Computed values

## Ge4Si in Imma, -2.25% biaxial strain in the (010) plane
DFT-PBE results
remark: doubtful: it includes the strain energy of another functional's geometry
total energy per atom referenced to zero strain: 26.24 meV atom⁻¹

## SrAl2ZrO6 in P4/mmm
SCAN results
remark: without LO-TO splitting
ω_max(Γ): 835 cm-1

## ordered Cd0.75Zn0.25Se in Pc
Stillinger-Weber (force field) results
transverse acoustic velocity vT in polycrystalline form: 2.354 km/s
θD from elastic constants: 261.9 K

## α-LiH2N, -4.5% (110) biaxial strain, out-of-plane dimension fixed
DFT-r2SCAN results
static k value: 6.0